Ga4AlN2As3 (R3m), (11-20) face, 5.5-Å-thick slab
functional: HSE
electron affinity: 4.18 eV